{"formula": "rupture of the Si–N bond between Si(NH2)2 and NH in ring Si(NH2)2NH(SiH2NH)3 (cluster model of silicon nitride) by H2O in water", "case": "microsolvated by 3 additional waters, in pure water, associative channel", "xc": "LC-ωPBE-D3(BJ)/SMD//B3LYP-D4", "remark": "this method missed its lab check", "Gibbs free energy of the reactant complex relative to the separated reactants at 25 °C [kJ/mol]": 11.3, "first transition-state free energy referenced to the reactants at infinite separation (silicon–oxygen bond formation, 25 °C) [kJ/mol]": 79.2, "Gibbs free energy of the first intermediate (adduct) relative to the separated reactants at 25 °C [kJ/mol]": -14.6, "Gibbs free energy of the second transition state (H transfer) relative to the separated reactants at 25 °C [kJ/mol]": 43.4, "Gibbs energy ΔG of the 2nd intermediate (addition complex) relative to the infinitely separated reactants at 25 °C [kJ/mol]": 36.0, "Gibbs free energy change for forming the third intermediate (adduct) from the isolated reactants at 25 °C [kJ/mol]": 15.8}